We ran DFT (r2SCAN) on tetragonal Sn₁₆TcGe₈Si₇ [P-4] and found that its formation enthalpy is 0.2 eV atom⁻¹. When trigonal Cu₆BN [P-3m1] is calculated with DFT (r2SCAN), the formation enthalpy is -0.3 eV atom⁻¹. When Li9MgIrPd7In6 [P2] is calculated with r2SCAN+rVV10, the formation enthalpy is -0.5 eV atom⁻¹. When monoclinic LiSbO₂ [C2/c] is calculated with optB86b-vdW, the formation enthalpy is -1.7 eV atom⁻¹.